First-principles data

Q: What does RPBE give for the C interstitial at the asymmetric Σ75 (3 -4 0)/(2 -11 10) GB (θ = 52.2°) in CsCl-structured RuAl (site ranked 16 of 125 from the most stable by a learned potential, 0.75 solute atoms per nm²) (remark: not checked against measurements)?
A: The ΔE<sub>seg</sub> relative to the lowest-energy bulk site in RuAl (negative values favor segregation) is -0.45 eV.

Q: What does HSE06 ΔSCF on r²SCAN+rVV10 geometries give for a surface O atom (bonded to 2 H and Zn; donating an H bond to O, donating an H bond to S; 0.6 Å above the adsorbate-free surface's top heavy atom) beside reacted EtSH (split into C2H5S (on Zn) and H (on O)) on (0001) face of wurtzite-structure ZnO after hydroxylation, carrying 5.6 OH bridges per nm² (coverage 0.92 per nm²) (remark: its lab check passed, but had no case like this; the slab has an unscreened polarization field; the slab's own field lowers the top's lines by roughly 0.2 eV against the substrate's; other products may be lower)?
A: The oxygen 1s ionisation energy referred to the adsorbate-free surface's vacuum level after calibration against a single measured line is 535.89 eV and the O 1s relative binding energy (substrate line set to zero) is 2.78 eV.

Task: estimate the r2SCAN result for a freestanding 0.68 nm thick membrane with (110) surface orientation, made of Ir in Fm-3m, No. 225 (5 atomic layers, with 9.5 Cl atoms/nm² adsorbed in an ordered layer on the top face) (remark: magnetic here, unlike the bulk, perhaps spuriously).
Answer: relaxed interlayer spacing d_1,2 (layers numbered from the top) 1.243 angstrom, relaxed interlayer spacing d_2,3 (layers numbered from the top) 1.370 angstrom and relaxed interlayer spacing d_3,4 (layers numbered from the top) 1.528 angstrom

Q: What does r²SCAN+rVV10 give for atomic H adsorbed on fluorinated bixbyite Y2O3(111), with 3.1 bridging F per nm² (coverage 0.52 per nm²)?
A: The length of the shortest adsorbate-to-surface H-O bond is 0.96 angstrom.

Task: estimate the transition-state theory on PBE0-D3(BJ) result for the gas-phase reaction Lu(NMe2)3 → LuH(NMe2)2 + MeN=CH2 (remark: not checked against measurements; the saddle lies below the separated products).
Answer: log10 k<sub>uni</sub> (s⁻¹) in the high-pressure limit at 200 °C -2.2, log10 k<sub>uni</sub> (s⁻¹) in the high-pressure limit at 300 °C 1.5 and log10 k<sub>uni</sub> (s⁻¹) in the high-pressure limit at 400 °C 4.1

Q: What does transition-state theory on optB88-vdW//r²SCAN+rVV10 give for the reaction O-H* + MoO2Cl2 → O-MoO2Cl* + HCl at a full inhibitor layer of butylphosphonic acid (bound by BuPO3H2 + OH* → PC4H10O3* + H2O; 4.5 per nm²) on hydroxylated monoclinic ZrO2(-111), with 4.5 bridging OH per nm² (1.33 nm² cell, gas at 10 Pa) (remark: not checked against measurements; from a constrained structure, not a true saddle; the final products' energy is unknown; the reference layer relaxed to a lower form; with estimated vibrations)?
A: The lg(r<sub>net</sub> / s⁻¹) per site, competing pathways excluded, T = 250 °C is -30.8, the lg(r<sub>net</sub> / s⁻¹) per site, competing pathways excluded, T = 400 °C is -24.3 and the lg(r<sub>net</sub> / s⁻¹) per site, competing pathways excluded, T = 550 °C is -20.1.

Q: What does LDA give for polar orthorhombic (Pca21) Hf<sub>0.5</sub>Zr<sub>0.5</sub>O<sub>2</sub> with Y on 6.25% of the cation sites and compensating vacancies on 1.56% of the O sites ((001) film at -3% biaxial strain, one quasi-random Hf15Zr15Y2O63 cell, uniform polarization reversal with oxygen crossing the cation planes, through Pbcm) (remark: not checked against measurements)?
A: The switching barrier E<sub>b</sub> is 113.5 meV per formula unit, the E<sub>reversed</sub> − E<sub>initial</sub> (dopants fixed in place) is 2.0 meV per formula unit and the switched charge density along c divided by two (P<sub>s</sub>) is 67.1 μC cm⁻².

Q: What does r2SCAN give for Au in Fm-3m, No. 225 (remark: not checked against measurements)?
A: The resistivity–mean free path product, constant-λ approximation is 8.52 ×10⁻¹⁶ Ω m².